DFT results

When Cr₃Se₄ (P1̄) is calculated with DFT (PBEsol), the mean atomic volume is 17.8 A^3/atom.

When Ta₂MoAl₈Ni (P3m1) is calculated with DFT (PBEsol), the ΔEf is -0.25 eV atom⁻¹.

We ran DFT (r2SCAN) on Sn2BiScSe2S3 (Cm) (+2.4% biaxial strain in the (001) plane) and found that its mean atomic volume is 28.0 A^3/atom.

When RbKPb₂Sb₂ (P3m1) is calculated with hybrid DFT (HSE06), the mean atomic volume is 39.8 A^3/atom.

When InGaMgS4 (R3m) is calculated with hybrid DFT (HSE06), the mean atomic volume is 21.5 A^3/atom.

When BaMn₄InO₇ (F4̄3m) is calculated with DFT (PBEsol), the ΔEf is -1.64 eV atom⁻¹.

When K₂InH₅ (P4/mmm) is calculated with vdW-DF3-opt1, the Hill shear modulus is 11.13 GPa, the Young's modulus E in the Hill approximation is 27.88 GPa, the elastic stiffness coefficient c11 is 36.18 GPa, the elastic stiffness coefficient c12 is 1.17 GPa and the elastic stiffness coefficient c13 is 10.17 GPa.

When CdZn₄O₅ (I4/mmm) is calculated with MACE-MPA-0 (machine-learned potential) (remark: without LO-TO splitting), the ω_max(Γ) is 494 cm⁻¹.

We ran DFT (r2SCAN) on TlSe-type InGaSe₂ (I4/mcm) and found that its mean atomic volume is 26.1 A^3/atom.

When C₁₁H₁₇NO₃ (P1) is calculated with HISS (remark: doubtful), the electron effective mass m* is 3.59 m₀.

When ZrIrCo4 (F-43m) (+1% uniaxial strain along [001]) is calculated with DFT (PBEsol), the calculated energy gap is 0.00 eV.

We ran DFT (r2SCAN) on SrNi3O4 (Pm-3n) (on the lattice of CaNi3O4) and found that its magnetic moment is 0.18 μ_B/atom.